First-principles data

Compound & Space group & Theory & E$_{form}$ [eV/atom] \\
\hline
Ti$_2$CoIrGe$_2$ & Pmc2$_1$ & r²SCAN & -0.67 \\
ordered VNi$_4$Al$_{0.5}$Ga$_{0.5}$ & P$\bar{1}$ & r2SCAN+rVV10 & -0.28 \\
Pt$_3$Au$_2$ & R$\bar{3}$m & PBEsol & 0.04 \\
LiLuS$_2$ & I4$_1$/amd & LDA & -1.97 \\